- Hf2ZrS6 [C2/m]: PET-OMat-S+D3(BJ) (machine-learned potential) E_f -1.70 eV atom⁻¹
- NbSe2 [P63/mmc]: PBE+D3(BJ) N(E) within ~0.2 eV of EF 0.858 states/eV per atom
- ilmenite ZnSnO3, boron substitutional on zinc, on 1 of 8 sublattice sites: GGA-PBEsol a-axis lattice constant 5.308 Å, length of lattice vector c 14.22 Å, average distance from the dopant site to its 6 nearest neighbors 2.199 Å, relative variation of the volume per atom 0.999 %
- MgZnGa3AlO8 [R3m]: SevenNet-l3i5+D3(BJ) (machine-learned potential) Voigt–Reuss–Hill shear modulus 76.67 GPa, E_VRH 200.9 GPa, highest Γ-point phonon frequency of the simulation cell 682.2 1/cm, E_mix (ref. Zn2Ga3AlO8 and Mg2Ga3AlO8, both R-3m) -1.113 meV atom⁻¹, Poisson's ratio (Voigt–Reuss–Hill average) 0.310, isotropic aggregate VP 7.315 km/s
- SnBiSbTe4 [R3m], sheet, 1 layer: MACE-MPA-0 (machine-learned potential) (remark: doubtful: it includes the strain energy of another functional's geometry) E_f -0.24 eV atom⁻¹
- Th3Rh3AlGa2 [Amm2]: DFT-LDA (remark: doubtful: it includes the strain energy of another functional's geometry) E_mix (ref. ThRhAl and ThRhGa, both P-62m) -3.621 meV atom⁻¹
- rhombohedral LaAlO3, cadmium substitutional on aluminum, on 1 of 8 sublattice sites: GGA-PBEsol a-axis lattice constant 5.443 Å, length of lattice vector c 13.18 Å, average distance from the dopant site to its 6 nearest neighbors 2.135 Å, relative variation of the volume per atom 4.457 %
- BP [P-6m2]: rev-vdW-DF2 a-axis lattice constant 3.210 Å, length of lattice vector c 7.156 Å
- MoCoSi [Pnma], (100) surface, 9.1 Å film: GGA-PBE N(E) within ~0.2 eV of EF 1.041 states/eV per atom
- VO2(R), (100) surface, 6.9 Å thick film: GGA-PBEsol vacuum work function 5.85 eV; vs expt.: VO2 (P21/c): work function 4.81 eV
- TiP2S6 [Fdd2], neutral titanium self-interstitial, 36 atoms per supercell, pure elements as reference: GGA-PBEsol ΔEf -0.62 eV
- TiNi2Al(110) surface [Fm-3m], 8.3 Å thick film: PET-OMat-S (machine-learned potential) E_surf 1.84 J m⁻²
- Sc3InAl2N6 [P3m1], neutral Sc vacancy (site 3 of 3), 48-atom cell: GGA-PBE (remark: doubtful: the moment doesn't fit the electron count, so bands are partly filled on this k-mesh) M_tot per cell 1.185 μB, highest spin moment of any atom 0.216 μB
- HgZnSeTe [P3m1]: PET-OMAD-S (machine-learned potential) Voigt–Reuss–Hill shear modulus 17.73 GPa, E_VRH 47.45 GPa, single-crystal elastic constant C11 72.14 GPa, single-crystal elastic constant C12 39.90 GPa, single-crystal elastic constant C13 30.55 GPa, single-crystal elastic constant C33 94.96 GPa
- KLaO2 [R-3m], yttrium substitutional on lanthanum, on 1 of 7 sublattice sites: PBE0@PBE computed maximum bandgap in the neighbourhood of the Fermi energy 6.167 eV, computed gap between the highest occupied and lowest unoccupied levels 6.167 eV
- Sc2InAl3N6 [P31m], carbon substitutional on nitrogen (next to 3 Al and 1 In), on 1 of 18 sublattice sites: GGA-PBEsol substitution energy E_sub 4.20 eV